{"compound": "amorphous InGaZnO4 of low density (4.75 g/cm³)", "system": "O atom (bonded to 1 In and 2 Ga; 3.86 Å from the defect) at an O vacancy holding two H (charge +2; as one H on metal and a hydroxyl; the missing O was bonded to 2 In, 1 Ga and 1 Zn; nearest metals Ga at 1.9 Å, In at 2.2 Å, In at 2.6 Å, Zn at 2.6 Å and Zn at 3.5 Å)", "method": "HSE06 on r2SCAN geometries", "remark": "such values missed their lab check; a learned potential made the glass", "quadrupole coupling C_Q of ¹⁷O [MHz]": 3.12}
{"compound": "a-In-Zn-O (cation ratio In:Zn = 5:1)", "system": "O atom (bonded to 3 In; 3.10 Å from the defect) at interstitial H (charge -1; as a hydroxyl; nearest metals In at 2.6 Å, In at 2.7 Å, In at 2.8 Å, In at 2.9 Å and In at 2.9 Å)", "method": "LAK on r2SCAN geometries", "remark": "such values missed their lab check; a learned potential made the glass; it may ionize in a larger cell; metals trap two of the electrons, and in HSE06 such forms are almost never as stable as charge +1; includes a lasting rearrangement of the glass", "quadrupole coupling C_Q of ¹⁷O [MHz]": 3.86}